the gas-phase protolysis NbF5 + CH3C(O)OH → Nb(CH3C(O)O)F4 + HF by transition-state theory with Eckart tunneling on PW6B95-D3(BJ)//ωB97X-D3(BJ) (remark: the same calculation in ωB97M-V missed its lab check on rates; overstated, as the saddle lies below the reactants) → log10 of the rate constant in cm³ molecule⁻¹ s⁻¹ (100 °C, high-pressure limit) -14.5, log10 of the rate constant in cm³ molecule⁻¹ s⁻¹ (200 °C, high-pressure limit) -14.6, log10 of the rate constant in cm³ molecule⁻¹ s⁻¹ (300 °C, high-pressure limit) -14.6, log10 of the rate constant in cm³ molecule⁻¹ s⁻¹ (400 °C, high-pressure limit) -14.6